LAK run on rhombohedral ordered Ga0.5Al0.5BN2 (R3m), biaxially strained by -0.5% in the (0001) plane finished: E(ε) − E(0) = 1.107 meV/atom, mean in-plane stress σ_∥ (positive = tensile) = -2.942 GPa
PBEsol run on GeHf3C3Sn (Amm2) (remark: without LO-TO splitting) finished: ω_max(Γ) = 597 1/cm
TASK run on tetragonal Al2SSe2 (I41md) finished: hole effective mass m_h* harmonically averaged over directions = 0.603 m_e
MACE-MPA-0+D3(BJ) (machine-learned potential) run on MgCd2Zn3S6 (Cm) finished: mean atomic volume = 21.8 Å³ per atom